{"formula": "Co-Mg-In compound CoMg₂In₂", "sg": "P4/mmm, no. 123", "xc": "PET-OMat-S (machine-learned potential)", "remark": "doubtful: the cell and its end members may not have kept one structure", "CoIn₄–CoMg₄ mixing energy (Pm-3m endmembers as reference) [meV atom⁻¹]": -53.82}